Calculated properties

[r2SCAN with HSE06 band edges] Al7BN8 in No. 8, molybdenum atom occupying a boron lattice site, alloy with an ordered atomic arrangement (remark: less sure for a partly filled d or f shell; the host's gap may be too narrow): E(+1/+2) - E_VBM = 1.55 eV, E_CBM - E(+1/+2) = 3.53 eV, E(0/+1) - E_VBM = 3.45 eV, E_CBM - E(0/+1) = 1.63 eV, E(−1/0) - E_VBM = 3.92 eV, E_CBM - E(−1/0) = 1.17 eV
[DFT-r2SCAN] N on O's site in amorphous In-Ga-Zn oxide (In:Ga:Zn = 5:1:3), at an O site originally bonded to Ga at 1.92 Å, Zn at 2.14 Å, In at 2.26 Å, In at 2.28 Å (remark: a learned potential made the glass; not checked against measurements, and a related check on crystals missed; one site in one model): E(−1/+1) - E_VBM = 0.48 eV
[DFT-r2SCAN] N_O in a-InGaZnO4, O site with d(O–Ga) = 1.83 Å and d(O–In) = 2.11, 2.18, 2.27 Å in the defect-free cell (remark: a learned potential made the glass; not checked against measurements, and a related check on crystals missed; one site in one model): E(−1/+1) - E_VBM = 0.64 eV
[DFT-HSE06] O on N's site beside a vacancy of N in free-standing monolayer h-BN (remark: a charge is only barely stable; such values missed their lab check): E(+1/+2) - E_VBM = 0.04 eV, (+2/+1) charge transition level relative to the vacuum level = -6.52 eV